Simulation summary

| Compound | Space group | Functional | Remark | net spin moment [Bohr magnetons per atom] |
|---|---|---|---|---|
| Na₄Ni₂O₃ | Pmm2 | DFT (r2SCAN) | the magnetic order is undecided | 0.22 |
| Zn₃ScN₃ | R3̄ | DFT (r2SCAN) | - | 0.00 |
| LiCaNdF₆ | P3 | DFT (r2SCAN) | 4f moments left out | 0.00 |
| LiV₂Co₂Pd₇ | P4/mmm | DFT-PBEsol | the magnetic order is undecided | 0.16 |
| As₂O₅ (arsenic(V) oxide) | C2/c | r2SCAN+U | - | 0.00 |
| CuMnCrO₄ | Imma | r2SCAN+rVV10 | - | 0.00 |
| Cs₄TeS₅ | P2₁/m | DFT (r2SCAN) | - | 0.00 |
| Y2Mn2Te5 | Cm | r2SCAN+rVV10 | - | 0.00 |